Computed values

silicon carbide (SiC) (space group P6̄m2, no. 187), -2% uniaxial strain along [0001] by r²SCAN+rVV10 -> unit-cell parameter a 3.079 Å, lattice constant c 6.691 Å, density 2.424 g/cc, avg. NN distance r_NN 1.778 Å, shortest Si nearest-neighbour distance 1.778 Å, distance from Si to its farthest first-shell neighbor 1.778 Å [measured: unstrained SiC (hexagonal or cubic): density 3.217 g/cm³]
In₂Al₂AsSb₃ (space group P4̄m2, no. 115) by LDA -> minimum optical phonon frequency ω_min at the Γ point (imaginary modes negative) 44.53 1/cm
Ta₂CrMn₂Fe (space group C2/m, no. 12) by GGA-PBEsol -> mean density of states in a window of roughly ±0.2 eV centred on E_F 1.305 states/eV per atom, spin polarization near the Fermi level -11.98 %, Voigt–Reuss–Hill shear modulus 93.11 GPa, VRH Young's modulus 248.5 GPa, highest spin magnetic moment among all atomic sites 1.134 μB, Poisson's ratio (Voigt–Reuss–Hill average) 0.335
InGa₆As₇ (space group R3m, no. 160), on the lattice of InGa6P7 by r²SCAN -> calculated minimum vertical band gap 1.137 eV
SrMgRh₂Ge₂ (space group P3̄m1, no. 164) by r²SCAN+SOC -> cell volume per atom 19.5 A^3/atom
AgZnIn₂ (space group Amm2, no. 38) by r²SCAN+SOC -> formation energy per atom 0.02 eV/atom
IrNiCuAl₃ (space group P4mm, no. 99) by HSEsol -> calculated bandgap energy 0.00 eV
PbGe₃Si₂N₈ (space group R3̄m, no. 166) by HSE -> calculated minimum vertical band gap 1.877 eV